Simulation summary

Within HISS, a •C≡Si3 center with Br added close to the SiO₂/4H-SiC{0001} interface (1.0 Å into the 4H-SiC from interface 2, the C face, (000-1), of 4H-SiC against SiO2) (remark: one site in one model; shallow levels aren't counted; a lower structure may be missing) is found to have a thermodynamically stable charge state over the entire 4H-SiC band gap of 0.00 e. Within rev-vdW-DF2, solid Gd(thd)3(bipy) (molecular crystal, space group P-1, 2 formula units per primitive cell, hypothetical packing copied from the Dy analogue) is found to have a D_calc of 1.347 g/cc and a lowest Γ-point optical phonon wavenumber of 27 cm⁻¹. Within HSE06 at r2SCAN's lattice, a native O interstitial neighboring a Ge substitutional on Y (Oᵢ–Ge_Y) in C-type Y₂O₃ (charge +1, C1 symmetry) is found to have an O–O bond length at the defect of 1.439 Å. the reaction CO* → C* + O* on Hf/N-terminated HfN(100) was studied in harmonic transition-state theory on r2SCAN+rVV10//rev-vdW-DF2 (remark: the same calculation in rev-vdW-DF2 missed its lab check on barriers; the barrier may be too low, as DFT didn't follow the whole path), where its log10 k_fwd (s⁻¹) at 200 °C equals 5.5, its log10 k_fwd (s⁻¹) at 300 °C equals 6.5, its log10 k_fwd (s⁻¹) at 400 °C equals 7.2, its log₁₀(k_−1/s⁻¹), reverse step, per site with θ = 1 for each reacting adsorbate, T = 300 °C equals 1.8 and its log10 of the reaction probability per incident gas molecule at 300 °C equals 0.0. Within transition-state theory on PBEsol with r2SCAN+rVV10's prefactor, a Ga monomer on Au(111) (remark: the same calculation in r2SCAN+rVV10 missed its lab check on barriers) is found to have a k_hop per path along the easiest direction (T = 25 °C) of 3.8e+10 s⁻¹ and a k_hop per path along the easiest direction (T = 100 °C) of 8.2e+10 s⁻¹. A Si substitutional on In neighboring a Mg substitutional on In (Si_In–Mg_In) in ZB InP (charge 0, Cs symmetry, local vibrational mode: the 9th highest of 12 found about its light atoms, in a phonon gap) was studied in r2SCAN (remark: further local modes may be missing), where its KE(defect Si)/KE(mode) equals 0.21, its kinetic energy fraction of the mode localized on a P neighbor at 2.31 Å from the defect Si equals 0.12, its kinetic energy fraction of the mode localized on the larger contributor of the 2 P neighbors at 2.32 Å from the defect Si equals 0.12, its KE(defect Mg)/KE(mode) equals 0.07, its mode KE fraction on one P at 2.32 Å from defect Si (lower of 2 values) equals 0.05 and its kinetic energy fraction of the mode localized on a P neighbor at 2.28 Å from the defect Si equals 0.04. An O atom (neighbours In at 2.10 Å (which has 5 O), In at 2.14 Å (6 O), In at 2.19 Å (6 O), In at 2.23 Å (6 O)) in amorphous InGaZnO_x (In/Ga/Zn molar ratio 1/2/1) (defect-free, quenched sample 5, 1 eV broadening, energy scale calibrated to ZnO's measured peak) was studied in r2SCAN with half a core hole (remark: such values missed their lab check; a learned potential made the glass), where its E_onset (O K-edge, σ = 0.25 Mb) equals 531.70 eV, its absorption-weighted mean photon energy ⟨E⟩ at the O K edge from 528 to 548 eV equals 538.40 eV, its position of the 1st of 3 absorption peaks at the O K edge equals 533.8 eV, its photon energy of O K-edge absorption peak 2 of 3 equals 535.6 eV and its energy of the 3rd of 3 absorption maxima at the oxygen K edge equals 539.5 eV. The band of the Si-N stretch of N bonded to two C and Si (mixed with the symmetric N-C stretch of CH3 bonded to N; one mode per cell) at the reacting site after the step HfCp(NMe2)3 → Hf(C5H5)(NMe2)2* + NMe2* on bare buckled-dimer Si(100)-p(2×2) surface (1.2 nm² cell) was studied in PBEsol (remark: not checked against measurements; the product may have lower forms), where its IR intensity per cell with the field normal to the surface equals 4.5 km/mol. SiH₃SiH₂ adsorbed on Si-terminated TaSi₂(101̄2) precovered with 9.2 Cl per nm² (1.53 nm² cell) was studied in rev-vdW-DF2 (remark: this method missed its lab check on clean surfaces; the surface itself rearranges; the layer rearranges into a higher form than its reference, and a lower one may exist; the layer has a lower arrangement that the search missed; may include a further rebuilding of the surface; the layer is metastable), where its E_form using SiH₄ gas and H₂ gas as references equals 0.61 eV. Within r2SCAN on r2SCAN+rVV10 geometries, the reaction Si-N + HBr → Si-Br + H-N of one molecule with one Si-N bond in Hf₂Si₂O₅N₂ glass (at one 1.78 Å bond picked for a low transition state, with the attacked Si bonded to 2 O and 2 N, and the leaving N to 1 Si and 3 Hf at angles of 98°, 112° and 136° to the bond) (remark: barely checked against measurements; a learned potential made the glass; other bonds change too; probably about 0.2 eV too low, to judge by coupled cluster on molecules; the search is unsure in glasses with a metal; the highest of 2 saddles; includes the molecule's move from another atom, where it may react more easily; a higher saddle may lie on the way) is found to have a barrier height from the molecule's lowest-energy configuration adjacent to the bond of 1.53 eV. A Te substitutional on O (Te_O) in sapphire (Al₂O₃) (net spin 0 μB at charge +6 and 1 μB at charge +5) was studied in HSE06 (remark: it has rearranged away from the named sites; the same atoms are lower as another defect; an unsure charge correction), where its mass-weighted structural difference ΔQ = (Σ mi ΔR_i²)^½ between charge states +6 and +5 equals 4.28 amu^½ Å and its largest shift in atomic position between the relaxed +6 and +5 charge states equals 0.31 Å. Within r2SCAN + T-matrix and Boltzmann transport, Na on C's site in 3C-SiC (F-43m) (charge +2, 1 unpaired electron, Na relaxed off the site, no free-carrier scattering, 1e20 defects/cm³) (remark: this method missed its lab check on dopants that give free carriers; the defect's scattering is probably a little low; leaves out scattering by the defect's spin or reorientation; rough, as an atom is too loosely held to be harmonic) is found to have a κ_lat(200 K) of 200 W m-1 K-1, a κ_lat(400 K) of 132 W m-1 K-1 and a κ_lat(600 K) of 100 W m-1 K-1. the aqueous cleavage of the Si-C bond of SiF3-CH2F (a cluster model of a low-k film, as made or after a plasma) by HF2⁻ (3 further explicit waters, etchant at 1 mol/L, associative path) was studied in PBE0-D3(BJ)/SMD//B3LYP-D4 (remark: this method missed its lab check; no saddle was found, so a constrained structure stands in for it), where its Gibbs energy of activation for TS1 measured from the separated reactants (Si-F formation and H transfer, 25 °C) equals 31.9 kJ mol⁻¹. Within r2SCAN with a full core hole, an O atom (neighbours In at 2.05 Å (which has 4 O), In at 2.11 Å (6 O), In at 2.28 Å (6 O)) in amorphous InGaZnO_x (In/Ga/Zn molar ratio 3/2/1) (defect-free, quenched sample 5, 1 eV broadening, energy scale calibrated to ZnO's measured peak) (remark: such values missed their lab check; a learned potential made the glass) is found to have an E_onset (O K-edge, σ = 0.25 Mb) of 531.10 eV, an absorption-weighted mean photon energy ⟨E⟩ at the O K edge from 528 to 548 eV of 537.93 eV, a position of the 1st of 3 absorption peaks at the O K edge of 532.7 eV, a photon energy of O K-edge absorption peak 2 of 3 of 536.6 eV and an energy of the 3rd of 3 absorption maxima at the oxygen K edge of 538.4 eV. Within r2SCAN molecular dynamics, the recoil ejection of P from the surface of bare (110)-oriented GaP surface (kick along the outward normal to the P atom, which has 4 P-Ga bonds to the surface and lies 2.13 Å below the highest atom, 1.25 nm² cell at 0 K, one trajectory after a recoil of 11.29 eV) is found to have a ΔE_pot(t = 6.54 fs) of 1.23 eV, a ΔE_pot(t = 13.72 fs) of 3.12 eV, a ΔE_pot(t = 21.58 fs) of 3.55 eV, a ΔE_pot(t = 30 fs) of 4.82 eV, a ΔE_pot(t = 41.14 fs) of 6.51 eV and a ΔE_pot(t = 52.16 fs) of 7.22 eV. An ordered monolayer of the alcohol C4H10O (R-OH → RO* + ½ H2, R = butyl) on clean iridium (111) surface (5.24 molecules per nm², 1 per cell) was studied in rev-vdW-DF2 (remark: this kind of calculation missed its lab check; such tilts were far too large), where its chain tilt angle from the surface normal equals 30 degrees.